Calculations on a Si atom (bonded to 1 H at 1.70 Å and 4 Si at 2.32 to 2.46 Å; bonded to the added H; 7.9 Å into the Si from the interface) at interstitial H (charge -1; 9.0 Å into the Si from the interface) in a stack of SiO2 on Si(001) under 1.5% biaxial compression with HSE06 ΔSCF (remark: atoms' shifts narrowly missed their lab check; one small model of the interface; the frozen core made Si's shifts 12% too large in test molecules) yield a Si 2p core-level shift relative to the mean binding energy inside defect-free Si of -0.47 eV.
With r2SCAN-D4//ωB97X-D3(BJ), we obtain for gaseous GaH3(OMe2) (name: (dimethyl ether)trihydridogallium) (remark: not checked against measurements; the ion is at best metastable) a vertical photodetachment energy of the anion (loosely associated fragments) of 1.24 eV.
Calculations on lanthanum-doped wurtzite GaN (8.33% of cation sites) ((0001) film at 0% biaxial strain, one quasi-random Ga44La4N48 cell) with r2SCAN meta-GGA (remark: not checked against measurements) yield a static dielectric constant in the c-plane, strain-clamped of 11.20 and an ε_zz (static, z ∥ c) at constant strain of 12.54.
With r2SCAN+rVV10//rev-vdW-DF2, we obtain for CH3N(C)CH2CNCH3 adsorbed on Co(0001) (remark: the same calculation in rev-vdW-DF2 missed its lab check) a formation energy relative to CH₄(g), NH₃(g) and H₂(g) of 5.83 eV.
With PBEsol ΔSCF on r2SCAN+rVV10 geometries, we obtain for a Si atom (bonded to 2 H, and to 3 Cu of the surface) of intact adsorbed Si3H8 on adsorbate-free Cu(111) (coverage 1.14 per nm²) (remark: its lab check passed, but had no case like this; partly dissociated, with a bond stretched by over 18%) a Si 2p3/2 core-level binding energy relative to E_F (calibrated against one experimental peak) of 99.80 eV.
With DD-r2SCAN, we obtain for a vacancy of O in HfZrO4 [Pc] (on the O site with 2 Hf + 2 Zr neighbours at a mean 2.19 Å, net spin 0 μB at charge 0 and 1 μB at charge -1, in a metastable form at charge 0) (remark: such barriers missed their lab check, and real ones can be far lower) an activation barrier for capture of an electron at charge 0, Marcus model of 0.00 eV.
With HSE06-D3//r2SCAN+rVV10, we obtain for WF₆/Si₀.₅Ge₀.₅(100)-p(2×2), bare surface, buckled dimers (coverage 0.82 per nm², intact) (remark: the same calculation in r2SCAN+rVV10 missed its lab check; the gap nearly closes, so it's sensitive to the cell and method; one random arrangement of the alloy; at best metastable, as a reacted form is lower in r2SCAN+rVV10) an E_ads (negative for stable adsorption) of -1.30 eV.
Calculations on a defect pair of a substitutional F impurity at the O site and a substitutional N impurity at the O site (F_O–N_O) in monoclinic HfO₂ (charge -1, spin 1/2, on the O site with 4 Hf at a mean 2.20 Å and the O site with 3 Hf at a mean 2.08 Å, about C1 symmetry, nucleus: Hf with 7 O at 2.04 to 2.24 Å, 3.53 Å from the atom with the most spin) with r2SCAN on HSE06 geometries yield a ∫(ρ↑ − ρ↓) dV over the atom's Voronoi cell of 0.013 electrons.